Simulation summary

Within r²SCAN, the (112̄0) facet of InAgAu₂Co in P3m1 (slab thickness = 6.5 Å) is found to have a magnetic moment per atom of 0.41 μB/atom.

Within GGA-PBEsol, the (101̄0) facet of RhMn₅ in P6̄2m (slab thickness = 3.8 Å) (remark: doubtful: the cells may differ in a second way, such as a distortion that only some of them made, so their differences needn't come from the stated change) is found to have a magnetic moment per atom of 2.68 μB/atom.

The (001) facet of Pd₂Pt₃Fe₄ in C2/m (slab thickness = 15.3 Å) was studied in GGA-PBEsol, where its magnetic moment per atom equals 1.55 μB/atom.

Within GGA-PBEsol, the (112̄0) facet of AgNi₂Co₃ in P6̄m2 (slab thickness = 6.4 Å) is found to have a magnetic moment per atom of 1.10 μB/atom.

The (100) surface of Ni7Al in I4/mmm (8.7 Å film) was studied in r²SCAN, where its magnetic moment per atom equals 0.50 μB/atom.

The (100) facet of trirutile Ta₂NiO₆ (slab thickness = 4.7 Å) was studied in HSE12s, where its magnetic moment per atom equals 0.22 μB/atom.

Within HSE06, DyTl in Pm-3m is found to have a magnetic moment per atom of 2.48 μB/atom.

K2RuCl4Br2 in I4/mmm was studied in TM, where its magnetic moment per atom equals 0.22 μB/atom.

Within r²SCAN, rock-salt BiU is found to have a magnetic moment per atom of 1.49 μB/atom.

The (0001) facet of NiFe₄ in R3̄m (slab thickness = 10.0 Å) was studied in r²SCAN, where its magnetic moment per atom equals 2.46 μB/atom.

PdFe2Cu2Ni2 in P-1 was studied in LDA, where its magnetic moment per atom equals 0.96 μB/atom.

The (112̄0) facet of AlMn₄C₂As in P6̄m2 (slab thickness = 5.8 Å) was studied in HISS, where its magnetic moment per atom equals 1.54 μB/atom.

Within r²SCAN, the (112̄0) facet of Ni₂CoRu in R3̄m (slab thickness = 5.1 Å) is found to have a magnetic moment per atom of 1.09 μB/atom.

Within GGA-PBEsol, the (101) facet of PdCo₄Fe₅ in P4/m (slab thickness = 10.4 Å) is found to have a magnetic moment per atom of 2.16 μB/atom.

Within GGA-PBEsol, the (001) facet of MnSbTe in P2₁/c (slab thickness = 11.8 Å) is found to have a magnetic moment per atom of 0.58 μB/atom.

OsMn₄Si in P2/m was studied in r2SCAN+rVV10, where its magnetic moment per atom equals 2.12 μB/atom.

The (010) facet of Pt₃Mn₂Ti in Cmmm (slab thickness = 5.9 Å) was studied in r2SCAN+SOC (remark: not the ground state; doubtful), where its magnetic moment per atom equals 1.32 μB/atom.

Within TASK, a free-standing 2D crystal of CoSeBr in Pmmn (layer count 1) is found to have a magnetic moment per atom of 0.04 μB/atom.

The (0001) facet of Au₂Co₃Ta₂ in R3̄m (slab thickness = 6.6 Å) was studied in GGA-PBEsol, where its magnetic moment per atom equals 0.24 μB/atom.

Within HISS, the (100) facet of Al₄Fe₃ in I4/mmm (slab thickness = 7.4 Å) (remark: doubtful: the cells may be in different spin or electronic states, so their differences needn't come from the stated change) is found to have a magnetic moment per atom of 1.04 μB/atom.

Within r2SCAN+rVV10, the (001) facet of CrHf₂N₃ in I4/mmm (slab thickness = 6.6 Å) is found to have a magnetic moment per atom of 0.52 μB/atom.

Within r²SCAN, IrCo₃Fe₂Ti₆ in I4mm (remark: doubtful) is found to have a magnetic moment per atom of 0.29 μB/atom.

NdTeCl in P4/nmm was studied in GGA-PBEsol, where its magnetic moment per atom equals 1.02 μB/atom.

Within rVV10, β-U₂N₃ is found to have a magnetic moment per atom of 0.60 μB/atom.

Within HISS, the (101) facet of ZnNdAsO in P4/nmm (slab thickness = 3.6 Å) is found to have a magnetic moment per atom of 0.75 μB/atom.

Within HSEsol, the (001) surface of IrCo8 in I4/mmm (3.5 Å film) is found to have a magnetic moment per atom of 1.85 μB/atom.

The (100) facet of Co₃Ti in I4/mmm (slab thickness = 3.6 Å) was studied in GGA-PBEsol, where its magnetic moment per atom equals 0.64 μB/atom.

The (010) facet of FeCo in Cmme (slab thickness = 7.9 Å) was studied in GGA-PBEsol, where its magnetic moment per atom equals 2.21 μB/atom.

The (111) facet of ReRb₂I₆ in Fm3̄m (slab thickness = 19.4 Å) was studied in HSE06 (remark: not the ground state), where its magnetic moment per atom equals 0.33 μB/atom.

Within mBEEF, a (010) film of MgNi5 (about 11 Å thick, with Au for the outermost Ni) is found to have a magnetic moment per atom of 0.24 μB/atom.

BiMnS₂Cl in Pnma was studied in TASK (remark: not the ground state), where its magnetic moment per atom equals 1.00 μB/atom.

Within r²SCAN, the (101) facet of Ru₃MnV₂ in P4/mmm (slab thickness = 5.7 Å) (remark: not the ground state) is found to have a magnetic moment per atom of 1.01 μB/atom.